Calculations on Br substituting for Te (next to 2 Na and 4 Sc) in NaLiSc2Te4 (P4/mmm) (12.5% Br) with GGA-PBE yield an a-axis lattice constant of 6.045 angstrom, a c-axis length of 5.791 angstrom, a ⟨d⟩ from the doped site to its 6 NNs of 3.026 angstrom and a change in average atomic volume of -0.664 %.
In the lab, CaO (Fm-3m) shows a mean surface energy of 1.31 J/m² (298 K, surface enthalpy). Calculations on the (110) face of CaO (calcium oxide) (13.7 Å thin film) with GGA-PBE yield a specific surface energy of 1.47 J/m^2.
With GGA-PBE, we obtain for L11 PtAg(11-20) surface (8.3 Å thin film) a work function of 4.42 eV.
With GGA-PBEsol, we obtain for rhombohedral Li2AuAlAs2 (R3m) a DOS within ~0.2 eV of E_F of 0.111 states/eV per atom.
As measured, bulk Si (Fd-3m) has a smallest direct gap of 3.4 eV (300 K). With GGA-PBE, we obtain for hexagonal diamond silicon(0001) surface (P6_3/mmc) (19.1 Å layer with hydrogen surface passivation) a calculated minimum direct energy gap of 1.133 eV.
Calculations on a neutral C vacancy in LiCH3S3 (Pna21) (64-atom cell, from the pure elements) with PBE+D3(BJ) yield a defect formation energy of -0.34 eV.
Calculations on As substituting for S (site 1 of 2) in a sheet of Hf3S5Se (20% As) with DFT-LDA (remark: doubtful) yield a work function of 6.38 eV.
Calculations on hexagonal NiPdGe (P-62m) with AM05 yield a cell volume per atom of 13.2 Å³ per atom.
Calculations on Fe3Ni5B4 (Pm) with r2SCAN meta-GGA (remark: doubtful: it includes the strain energy of another functional's geometry) yield a Ni2B–Fe2B mixing energy (I4/mcm endmembers as reference) of 46.2 meV atom⁻¹.
With PET-OMAD-S+D3(BJ) (machine-learned potential), we obtain for a S_{Se} center in trigonal Ga4Te3Se (P3m1) (1 of 4 replaced) a ΔE_sub of -0.22 eV.
With DFT-LDA, we obtain for orthorhombic Si2CN4(100) surface (Aea2) (13.8 Å thin film) an E_vac − E_VBM of 6.86 eV.
With GGA-PBEsol, we obtain for zinc-blende scandium nitride(110) surface (8.6 Å thin film) an electron affinity χ of 2.13 eV.